compound; symmetry; theory; result
hexagonal Ga3Rh2NiHf3; P-62m; r2SCAN meta-GGA; "interband part of Im ε(ω) at a photon energy of 3 eV 18; interband part of Im ε(ω) at a photon energy of 5 eV 13"
monoclinic Ga6Rh5Ni; C2/m; r2SCAN meta-GGA; "interband part of Im ε(ω) at a photon energy of 0.5 eV 65; interband part of Im ε(ω) at a photon energy of 0.75 eV 35; interband part of Im ε(ω) at a photon energy of 1 eV 21; interband part of Im ε(ω) at a photon energy of 1.25 eV 18; interband part of Im ε(ω) at a photon energy of 1.5 eV 15; interband part of Im ε(ω) at a photon energy of 2 eV 13"
cubic FeHfSb; F-43m; r2SCAN meta-GGA; "interband part of Im ε(ω) at a photon energy of 3 eV 16; interband part of Im ε(ω) at a photon energy of 5 eV 13"
LuRuGe; Pnma; r2SCAN meta-GGA; "interband part of Im ε(ω) at a photon energy of 3 eV 13; interband part of Im ε(ω) at a photon energy of 5 eV 8.3"